DFT results

HSE gives BaIn2Te4 (I422) a theoretical widest gap near the Fermi level of 1.618 eV and a theoretical gap between filled and empty levels of 1.618 eV.
TM gives a (100) film of iridium monoboride (approximately 8 Å thick) a work function of 5.14 eV.